Calculations on PdPtHf4 (space group P4/mmm, No. 123) with MN12-L yield a N(E) within ~0.2 eV of EF of 0.525 states/eV per atom.
With DFT-PBEsol, we obtain for NbO (space group Pm-3m) (-0.75% uniaxial strain along [111]) a N(E) within ~0.2 eV of EF of 0.374 states/eV per atom, a total energy per atom referenced to zero strain of 0.680 meV atom⁻¹ and a uniaxial stress (tension positive) of -2.309 GPa.